DFT results

Formula	Symmetry	Theory	Remark	Bulk over shear modulus	Longitudinal sound speed [km/s]	Transverse sound speed [km/s]	Mean sound speed [km/s]	Debye temperature [K]	Minimum lattice thermal conductivity [W/(m K)]
orthorhombic SnMg5Y6	Cmmm, no. 65	r²SCAN	metallic, and in good metals electrons carry most of the heat	1.65	4.72	2.73	3.03	300	0.63
monoclinic Sc4SrSi5O17	P2_1/m, no. 11	r²SCAN	-	2.02	8.01	4.38	4.88	638	1.8